Computed values

With r²SCAN, we obtain for NiW2C2 (#62) a formation energy of 0.19 eV per atom.

Calculations on CuNaO2 (#63) with r²SCAN+U yield a formation energy of -1.13 eV per atom.

Calculations on V2O5 (Pnma) with r²SCANh yield a formation energy of -2.46 eV per atom. When V2O5 (Pmmn) is measured, the formation enthalpy is -373 kcal/mol (298 K).

With r²SCAN, we obtain for Sr6Ge (#12) a formation energy of -0.26 eV per atom.

With r²SCAN, we obtain for Al2GaCuO5 (#62) a formation energy of -2.46 eV per atom.

With r²SCAN, we obtain for Sc2PtO4 (#14) (spin polarization neglected) a formation energy of -2.81 eV per atom.

With r²SCAN+rVV10, we obtain for Sn3S5 (#11) a formation energy of -0.51 eV per atom.

With r²SCAN+rVV10, we obtain for NiBiO2F (#9) a formation energy of -1.60 eV per atom.

With r²SCAN, we obtain for MnFe2Pd (P4/mmm) a formation energy of -0.25 eV per atom.

With r²SCAN, we obtain for Zn3Be2O5 (P21) a formation energy of -2.13 eV per atom.

With r²SCAN, we obtain for Ta3Fe2Si (P-1) a formation energy of -0.35 eV per atom.

With r²SCAN, we obtain for K2Na3B3 (P-4m2) a formation energy of -0.01 eV per atom.